## surface reaction Ru(CH3C(O)CHC(CH2)O)_ads → Ru_ads + CH3C(O)CHC(CH2)O_ads on Ru(0001)
optB88-vdW//rev-vdW-DF2 results
remark: the same calculation in rev-vdW-DF2 missed its lab check
activation energy (Ea) relative to the adsorbed reactant state: 0.51 eV

## surface reaction BF(ads) → B(ads) + F(ads) on Rh(111)
optB88-vdW//rev-vdW-DF2 results
remark: the same calculation in rev-vdW-DF2 missed its lab check
activation energy (Ea) relative to the adsorbed reactant state: 2.58 eV

## splitting of SiF3N(CH3)2* into N(CH3)2* and SiF3* on the tetragonal WSi2(112) surface with silicon as the outermost layer
rev-vdW-DF2 results
remark: this method missed its lab check
activation energy (Ea) relative to the adsorbed reactant state: 0.62 eV
energy of the activated complex relative to the reactant in the gas phase: -0.22 eV

## N loss from TaNBr* to give TaBr* and N* on N-terminated ε-TaN(10-11)
optB88-vdW//rev-vdW-DF2 results
remark: the same calculation in rev-vdW-DF2 missed its lab check; the saddle has no imaginary mode on a rigid slab
activation energy (Ea) relative to the adsorbed reactant state: 1.33 eV